Within DFT-r2SCAN, La3Ca2Sb3O14 (R-3m, No. 166) is found to have a ν of the strongest IR band of 315 1/cm, an IR intensity of the most intense mode of 5771 km/mol, an IR intensity summed over all modes of 17786 km/mol and a highest LO frequency of the IR-active modes of 723 1/cm.
SrSe2F10 (C2/c) was studied in r²SCAN+rVV10 and r²SCAN, where its ν of the strongest IR band equals 332 1/cm, its IR intensity of the most intense mode equals 684 km/mol, its IR intensity summed over all modes equals 4193 km/mol and its highest LO frequency of the IR-active modes equals 670 1/cm.
LuSF (R-3m, No. 166) was studied in DFT-r2SCAN, where its ν of the strongest IR band equals 187 1/cm, its IR intensity of the most intense mode equals 654 km/mol, its IR intensity summed over all modes equals 1104 km/mol and its highest LO frequency of the IR-active modes equals 355 1/cm.
Within DFT-r2SCAN, CuKSe (P6_3/mmc, No. 194) is found to have a ν of the strongest IR band of 189 1/cm, an IR intensity of the most intense mode of 192 km/mol, an IR intensity summed over all modes of 308 km/mol and a highest LO frequency of the IR-active modes of 211 1/cm.
Y2P4O13 (C222_1, No. 20) was studied in DFT-r2SCAN, where its ν of the strongest IR band equals 1210 1/cm, its IR intensity of the most intense mode equals 2613 km/mol, its IR intensity summed over all modes equals 15626 km/mol and its highest LO frequency of the IR-active modes equals 1345 1/cm.
Sr5As3F (I4/mcm, No. 140) was studied in r²SCAN+rVV10 and r²SCAN, where its ν of the strongest IR band equals 139 1/cm, its IR intensity of the most intense mode equals 669 km/mol, its IR intensity summed over all modes equals 2802 km/mol and its highest LO frequency of the IR-active modes equals 327 1/cm.
Within DFT-r2SCAN, ZrSrSiO5 (C2/c, No. 15) is found to have a ν of the strongest IR band of 524 1/cm, an IR intensity of the most intense mode of 1218 km/mol, an IR intensity summed over all modes of 8374 km/mol and a highest LO frequency of the IR-active modes of 978 1/cm.
Within DFT-r2SCAN, ZnNaAs (P4/nmm, No. 129) is found to have a ν of the strongest IR band of 153 1/cm, an IR intensity of the most intense mode of 528 km/mol, an IR intensity summed over all modes of 688 km/mol and a highest LO frequency of the IR-active modes of 237 1/cm.